r²SCAN+rVV10 run on Na6InBr8 in Fm-3m finished: distance between the nearest indium and bromine atoms = 2.91 Å, distance between the nearest sodium and bromine atoms = 2.95 Å
r²SCAN+rVV10 run on RbCePo2 in P6_3/mmc finished: ab-plane effective electron mass = 13 m₀